rev-vdW-DF2 run on InP(110), clean surface, band of the Mo-P stretch of P bonded to three In and Mo (mixed with the motion of the slab's own bonds; one mode per cell) at the reacting site after the step MoO2Cl2 → MoO2Cl* + Cl*, 1.5 nm² per periodic cell (remark: the product may have lower forms) finished: wave number (harmonic) = 388 1/cm
r2SCAN+rVV10 run on pristine Mo(110) slab, band of the umbrella of CH3 bonded to Al (one mode per cell) at the reacting site after the step AlMe3 → AlMe2* + Me*, 1.1 nm² per periodic cell (remark: such values missed their lab check in r2SCAN+rVV10; the product may have lower forms) finished: wave number (harmonic) = 1180 1/cm, harmonic frequency with H replaced by D = 921 1/cm
HSE06 at r2SCAN's lattice run on c-indium sesquioxide, Si dopant on an In site next to a Si dopant on an In site, charge +2, C1 symmetry, local vibrational mode: the 3rd highest of 8 found about its light atoms (remark: its lab check passed, but had no case like this; further local modes may be missing) finished: wave number within the harmonic approximation = 806 1/cm
DFT (PBEsol) run on β-phase Si3N4 (0001) surface with areal densities of 6.0 NH2/nm² and 6.0 NH/nm², band of the rock of NH2 bonded to Hf (one mode per cell) at the reacting site after the step N-Hf(NH2)(NEtMe)2* + NH3 → N-Hf(NH2)2(NEtMe)* + HNEtMe (earlier: Hf(NEtMe)4 binds at N-H and loses NEtMe as HNEtMe, then NH3 replaces the grafted group's NEtMe with NH2, releasing HNEtMe), 1.5 nm² per periodic cell (remark: such values missed their lab check in r2SCAN+rVV10; the product may have lower forms; less sure, as it couples to atoms that were held) finished: wave number (harmonic) = 494 1/cm